Computed values

bismuth thiochloride (space group P2_1/m, No. 11) | r2SCAN+rVV10 | density 5.83 g/cm³ | energy above competing phases 34 meV/atom | cohesive energy 3.11 eV/atom [experimental value: BiSCl (Pnma): density = 6.04 g/cm³ (298 K, X-ray)]
CaBeZnAs2 (space group P2/m, No. 10) | r2SCAN+rVV10 | net moment 0.0 μB per atom
H in Cu with 10 ppm Ti at 250 °C | LDA | migration barrier 0.406 eV | trap's binding energy 0.118 eV | log10 of the apparent Sieverts' constant in mol/(m³ Pa^½) -2.10 | log10 of the permeability in mol/(m s Pa^½) -12.30
BaPTe3 (space group P21/c) | PBEsol, on the structure from r2SCAN+rVV10, of the electrons alone, at long wavelengths | refractive index in PBEsol 3.151 | birefringence in PBEsol 0.140